Within r2SCAN+rVV10, Ge(111), with one Cl on each top Ge atom, after adsorbing 1.6 O per nm² (1.25 nm² cell) (remark: a rebuilt layer, which a real surface needn't reach; from a provisional projection) is found to have an average ICOHP(O–Ge) (added O bound to 2 Ge, one or more of which sit over 0.6 Å above it) of -7.06 eV and an average ICOBI(O–Ge) (added O bound to 2 Ge, one or more of which sit over 0.6 Å above it) of 0.75.